Computed values

formula  symmetry  case  method  remark  result
MnFeTe2  P-3m1, no. 164  (10-10) surface, 7.0 Å thin film  DFT-PBEsol  -  nearest-neighbor distance averaged over all atoms 2.537 Å; distance between the top and bottom atomic planes of the slab 5.896 Å; closest atom–atom distance 2.457 Å
TaMo5  P4/mmm, no. 123  -  MACE-MPA-0 (machine-learned potential)  -  mean atomic volume 16 Å³ per atom
WMoGe2Si2  C2/m  -  PET-OMat-S (machine-learned potential)  -  enthalpy of formation -0.2 eV per atom
ordered Mg0.5Cd0.25Hg0.25I2  Pm, no. 6  -  PBE+D3(BJ)  -  mean atomic volume 40 Å³ per atom
ordered GaS0.5Se0.5  -  2D form  PBEsol+SOC  doubtful  electron affinity 4.0 eV
hexagonal lithium peroxide  -  P-for-O substitution, 1 out of 16  revPBE+D3(BJ)  -  total magnetization of the cell 1 Bohr magnetons; largest single-site spin moment (m_max) 0.491 Bohr magnetons
TeS3  Im-3m  (111) surface, 8.0 Å film  DFT-PBEsol  doubtful: it includes the strain energy of another functional's geometry  surface energy 0.6 J m⁻²
ordered Sc0.5In0.5N  P4/mmm, no. 123  (110) surface, 6.8 Å thin film  DFT-PBEsol  -  workfunction 3.9 eV
GeSc2Se2Te2  Imm2  (100) surface, 8.5 Å film  hybrid DFT (HSE06)  -  valence band maximum below the vacuum level 4.9 eV
TiAgZn3P4  P-43m, no. 215  Te-for-P substitution, 1 out of 16  DFT (LDA)  doubtful: it includes the strain energy of another functional's geometry  substitution energy -0.8 eV
ordered Sc0.6Al0.4N  C2/m, no. 12  (100) surface, 13.2 Å thin film  DFT-PBE  -  electron affinity 2.8 eV
Pd2TeSe3  P21  -  DFT-PBEsol  without LO-TO splitting  ω_max(Γ) 193 cm⁻¹